Simulation summary

Within GGA-PBEsol, NbTaK2O6 (P4/mmm, No. 123) (+4.5% strain applied along the [100] axis) is found to have a volume of 13.1 Å³ per atom.